Task: estimate the r²SCAN result for ScMg4Pd5 (P4/mmm).
Answer: optical absorption per unit volume of a small spherical particle in water between 400 and 700 nm 29 μm²/μm³ and optical absorption per unit volume of a small spherical particle in water between 700 and 1350 nm 4.6 μm²/μm³

Q: What does r²SCAN give for monoclinic La₃Cu₄Zn₇ (C2/m)?
A: The density of states at the Fermi level is 0.49 per eV per atom.

Q: What does r²SCAN give for hexagonal YIr₃Si₂ (P6/mmm)?
A: The mean Bader effective charge QB of Y is 1.89 e, the mean Bader effective charge QB of Ir is -1.37 e and the mean Bader effective charge QB of Si is 1.11 e.

Task: estimate the r²SCAN result for Mg2Pd3Si (Cmmm).
Answer: Pd-4d N(EF) per eV per Pd atom 0.21 and Si-3p N(EF) per eV per Si atom 0.41

Q: What does r²SCAN+rVV10 give for monoclinic Ca(NH₂SO₃)₂·4H₂O (C2/c)?
A: The per-atom electron population of the occupied N(2p) states is 4.3, the barycentre of the filled part of the N 2p band referenced to the valence band edge Ev is -4.23 eV, the per-atom electron population of the occupied H(1s) states is 0.4, the barycentre of the filled part of the H 1s band referenced to the valence band edge Ev is -7.15 eV, the per-atom electron population of the occupied S(3p) states is 1.3 and the barycentre of the filled part of the S 3p band referenced to the valence band edge Ev is -6.64 eV.

Q: What does r²SCAN+rVV10 give for monoclinic Sc₄SnBiTe₂ (P2/m)?
A: The modulus of rigidity is 39.6 GPa, the Young's modulus (Y) is 99.0 GPa, the transverse contraction ratio is 0.25, the density is 6.16 g/cc, the bulk modulus is 66.2 GPa and the Ranganathan–Ostoja-Starzewski anisotropy index is 0.94.

Q: What does r²SCAN+rVV10 give for Cs2CuMgCl5 (Cmc21)?
A: The electric field gradient (EFG) Vzz at copper nuclei is 6.30 ×10²¹ V/m², the Cu-site field-gradient asymmetry parameter is 0.33, the absolute value of the nuclear quadrupole coupling constant of copper is 33.5 MHz, the highest nuclear quadrupole resonance frequency of copper is 17.1 MHz, the electric field gradient (EFG) Vzz at magnesium nuclei is -1.21 ×10²¹ V/m² and the Mg-site field-gradient asymmetry parameter is 0.62.

Q: What does r²SCAN give for Ni7Al (Fm-3m)?
A: The modulus of rigidity is 97.9 GPa, the Young's modulus (Y) is 252 GPa, the transverse contraction ratio is 0.29, the density is 8.45 g/cc, the bulk modulus is 195 GPa and the Ranganathan–Ostoja-Starzewski anisotropy index is 1.1.